First-principles data

BaSr2O3 (space group P-3m1), (10-10) surface, 9.6 Å film by DFT (PBEsol) => ⟨dNN⟩ 2.389 Å, vertical distance between the film's topmost and bottommost nuclei 7.892 Å, shortest interatomic contact 2.289 Å
VS2 (space group P42/mnm), (100) surface, 17.0 Å film by DFT (PBEsol) => ⟨dNN⟩ 2.246 Å, vertical distance between the film's topmost and bottommost nuclei 16.76 Å, shortest interatomic contact 2.179 Å
bismuth gallium oxide (BiGaO3) (space group #12), (001) facet, 13.8 Å thick by DFT (PBE) => ⟨dNN⟩ 2.049 Å, vertical distance between the film's topmost and bottommost nuclei 11.26 Å
β-TaNO (space group P21/c), (001) surface, 5.1 Å film by DFT (PBE) => ⟨dNN⟩ 1.928 Å, vertical distance between the film's topmost and bottommost nuclei 4.540 Å, shortest interatomic contact 1.909 Å
(001) scheelite-type CaSeO4 surface, 8.7 Å thick by DFT (PBEsol) => ⟨dNN⟩ 1.784 Å, vertical distance between the film's topmost and bottommost nuclei 7.674 Å, shortest interatomic contact 1.654 Å
(010) intermetallic Fe3Ni2 surface (space group #69), 3.8 Å thick by DFT (PBEsol) => ⟨dNN⟩ 2.364 Å, vertical distance between the film's topmost and bottommost nuclei 1.851 Å, shortest interatomic contact 2.323 Å
(010) intermetallic HfZr2Ni3Al3 surface (space group #38), 11.9 Å thick by DFT (PBE) => ⟨dNN⟩ 2.554 Å, vertical distance between the film's topmost and bottommost nuclei 10.49 Å, shortest interatomic contact 2.458 Å
(100) intermetallic FeCo2Ni2 surface (space group #12), 3.5 Å thick by DFT (PBEsol) => ⟨dNN⟩ 2.348 Å, vertical distance between the film's topmost and bottommost nuclei 2.594 Å, shortest interatomic contact 2.336 Å
TiTaCoAl3 (space group Amm2), (010) surface, 5.6 Å film by DFT (PBEsol) => ⟨dNN⟩ 2.553 Å, vertical distance between the film's topmost and bottommost nuclei 4.128 Å, shortest interatomic contact 2.393 Å
(100) polar orthorhombic ZrO2 surface, 8.0 Å thick by DFT (PBE) => ⟨dNN⟩ 2.017 Å, vertical distance between the film's topmost and bottommost nuclei 7.390 Å, shortest interatomic contact 1.988 Å
magnesium oxide (MgO) (space group #136), (100) facet, 5.6 Å thick by DFT (PBE) => ⟨dNN⟩ 1.880 Å, vertical distance between the film's topmost and bottommost nuclei 2.309 Å, shortest interatomic contact 1.880 Å
(110) intermetallic AuPt surface (space group #123), 11.9 Å thick by DFT (PBEsol) => ⟨dNN⟩ 2.783 Å, vertical distance between the film's topmost and bottommost nuclei 10.08 Å, shortest interatomic contact 2.727 Å
Si3CGe2 (space group P3m1), (11-20) surface, 5.5 Å film by DFT (PBEsol) => ⟨dNN⟩ 2.156 Å, vertical distance between the film's topmost and bottommost nuclei 4.750 Å, shortest interatomic contact 1.828 Å
ordered Hf0.5Zr0.5SnS4 (space group #6), two-dimensional crystal, 1 layer thick by r²SCAN+D3(BJ) => ⟨dNN⟩ 2.537 Å, vertical distance between the top and bottom atoms 3.060 Å, unit-cell edge length a 3.650 Å, unit-cell parameter b 12.71 Å
(10-10) 4H-Ag surface (space group #194), 10.2 Å thick by DFT (PBE) => ⟨dNN⟩ 2.895 Å, vertical distance between the film's topmost and bottommost nuclei 9.033 Å, shortest interatomic contact 2.865 Å
(100) intermetallic NaPd3 surface (space group #139), 3.9 Å thick by DFT (PBEsol) => ⟨dNN⟩ 2.628 Å, vertical distance between the film's topmost and bottommost nuclei 3.674 Å, shortest interatomic contact 2.534 Å